r2SCAN+rVV10 predicts that cubic BAs in F-43m has a magnetic moment of 0.0 μB/atom.

r2SCAN+U predicts that Cr1 Li1 Ni2 O4 in P2/m (remark: the magnetic order is undecided) has a magnetic moment of 0.9 μB/atom.

r2SCAN gives ordered Rb<sub>0.5</sub>Na<sub>0.5</sub>MgF<sub>3</sub> in Amm2 a magnetic moment of 0.0 μB/atom.

HSE06 predicts that Ge5 Si1 in Imm2 has a magnetic moment of 0.0 μB/atom.

r2SCAN predicts that H2 Nb3 Sn1 in P4<sub>2</sub>/mmc has a magnetic moment of 0.0 μB/atom.

r2SCAN predicts that Ag2 Th1 in P6/mmm has a magnetic moment of 0.0 μB/atom.

r2SCAN predicts that LiPd4In3 in Im-3m has a magnetic moment of 0.0 μB/atom.

r2SCAN predicts that TcMnAs in P-62m has a magnetic moment of 1.3 μB/atom.

HSE06 gives O2 Rb1 Sb1 in C2/c a magnetic moment of 0.0 μB/atom.

PBEsol gives Cl6 Cs1 K2 Tb1 in R3 (remark: 4f moments left out) a magnetic moment of 0.0 μB/atom.

r2SCAN+rVV10 predicts that RbZrS2F in P21/m has a magnetic moment of 0.0 μB/atom.

r2SCAN gives CoB2N2 in P3m1 (remark: the magnetic order is undecided) a magnetic moment of 0.4 μB/atom.

r2SCAN predicts that rock-salt YN in Fm-3m has a magnetic moment of 0.0 μB/atom.

r2SCAN gives Br1 Lu1 O5 Ti2 in Cm a magnetic moment of 0.0 μB/atom.

r2SCAN predicts that B4 Ta2 Ti1 in Immm has a magnetic moment of 0.0 μB/atom.

rev-vdW-DF2 predicts that LaScSe3 in Cmcm has a magnetic moment of 0.0 μB/atom.